| Crystal | Symmetry | Case | Method | Remark | Result | measured |
|---|---|---|---|---|---|---|
| NiMo3 (111) surface | Pm-3n, #223 | ISPIN = 1 | DFT (r2SCAN) | - | E_vac − EF 4.1 eV | - |
| ordered Hg0.75Zn0.25Te | I-42m, #121 | - | r²SCAN+rVV10 | - | ΔE for the lowest-energy site swap of two unlike atoms 0.05 eV | - |
| Sn8Zn4Cd3FeSb16 | I-4, #82 | - | r²SCAN+rVV10 | - | formation energy from the elements 0.0 eV atom⁻¹ | - |
| Zn3Ag2Y (21-31) surface | P6/mmm, #191 | - | DFT (r2SCAN) | - | E_surf 1.2 J m⁻² | - |
| ZrY2O5 | C2/c, #15 | - | DD-RSH-CAM with spin-orbit coupling | - | computed difference between the lowest direct and fundamental band gaps (E_dir − Eg) in DD-RSH-CAM 0.00 eV | - |
| CoBaO2 | P3_121, #152 | - | r²SCAN+rVV10 | - | formation energy from the elements -2.0 eV atom⁻¹ | - |
| marcasite iron disulphide | Pnnm, #58 | - | DFT (r2SCAN) | - | formation energy from the elements -0.5 eV atom⁻¹ | formation enthalpy -169.4 kJ/mol (marcasite, 298 K) |
| O3-ScNaO2 | - | - | DFT (r2SCAN) | - | elongation ratio of the Wulff shape 1; equilibrium morphology flatness 1.02; area fraction of the dominant facet family in the Wulff shape 91 %; ⟨γ⟩_Wulff 0.89 J m⁻²; energy of formation for a particle 5 nanometres in size -3.020 eV atom⁻¹; sphericity of the equilibrium crystal shape 0.83 | - |
| Zr2Se (100) surface | Pnnm, #58 | - | BEEF-vdW, on RPBE's structures | - | H adsorption energy (BEEF-vdW) -1.20 eV | - |
| Pb4GeTeS4 | R3m, #160 | - | r²SCAN+rVV10 | - | mass per unit volume 7.26 g/cm3; E_hull (compound itself excluded from the hull) 52 meV/atom; atomisation energy per atom 3.63 eV atom⁻¹ | - |
| La8Cu7CrO24 | Pm-3m | - | r²SCAN+U | - | mass per unit volume 7.23 g/cm3; E_hull (compound itself excluded from the hull) 72 meV/atom; DOS at the Fermi level 0.07 per eV per atom | - |
| Al2CuAgTe4 | I-4, #82 | face: (1 0 2) | a search for surface states (r²SCAN) | - | computed total in-gap energy width of surface states 0.42 eV; computed in-gap extent of occupied surface states above the bulk VBM 0.08 eV; computed intrusion of empty surface bands into the bulk gap 0.34 eV | - |
| SmPdSn | Pnma | (201) surface | DFT (r2SCAN) | - | E_surf 1.2 J m⁻² | - |
| CuAg2SbO4 | P1, #1 | - | hybrid DFT (HSE06) | - | computed smallest direct gap 1.06 eV; computed band gap including spin-orbit coupling 0.48 eV | - |
| RuScP (11-21) surface | P-62m, #189 | - | DFT (r2SCAN) | - | E_surf 1.7 J m⁻² | - |
| GaGd3O (100) surface | Pnma, #62 | - | DFT (r2SCAN) | on (100), next to Gd | final-state energy for H2 dissociation onto adjacent sites (r2SCAN) -0.81 eV | - |